Computed values

crystal & space group & system & functional & remark & E_f,eff (low T, stoichiometric composition) [eV] \\
\hline
TiSi2 & Fddd & Ti vacancy, with a the shortest axis and c the longest & r2SCAN + dilute-defect thermodynamics & not checked against measurements & 2.50 \\
Al3Hf & I4/mmm & aluminum vacancy (V_Al), Al site (2b) in the TiAl3-type structure & PBEsol + dilute-defect thermodynamics & not checked against measurements & 2.22 \\
RuAl & Pm-3m & aluminum vacancy (V_Al) & RPBE + dilute-defect thermodynamics & not checked against measurements; it's magnetic in only some functionals & 3.12 \\
Al2La & Fd-3m & lanthanum antisite on the aluminum site (La_Al) & RPBE + dilute-defect thermodynamics & not checked against measurements & 1.83 \\
Al4Ca & I4/mmm & Al vacancy, the 4d Al site & PBEsol + dilute-defect thermodynamics & not checked against measurements; a host atom left its site as it relaxed & 0.43 \\
Al6Re & Cmcm & native rhenium interstitial (Re_i) & PBEsol + dilute-defect thermodynamics & not checked against measurements; a host atom left its site as it relaxed; may depend on the cell's size & 2.60 \\
Al3Zr & I4/mmm & zirconium antisite on the aluminum site (Zr_Al), Al on 4d in the ideal crystal, tetragonal D0_23 polymorph & r2SCAN + dilute-defect thermodynamics & not checked against measurements & 2.03 \\
Zr2Si & I4/mcm & Si vacancy & RPBE + dilute-defect thermodynamics & not checked against measurements & 2.31 \\
CoSi2 & Fm-3m & silicon vacancy (V_Si) & PBEsol + dilute-defect thermodynamics & not checked against measurements & 2.43 \\
Al3Ni & Pnma & aluminum antisite on the nickel site (Al_Ni) & PBEsol + dilute-defect thermodynamics & not checked against measurements & 1.62 \\
Rh2Si & Pnma & rhodium antisite on the silicon site (Rh_Si) & PBEsol + dilute-defect thermodynamics & not checked against measurements & 1.55 \\
Al2Lu & Fd-3m & native lutetium interstitial (Lu_i), with one aluminum atom dislodged from its original site & PBEsol + dilute-defect thermodynamics & not checked against measurements; may not be converged with the cell's size & 4.66 \\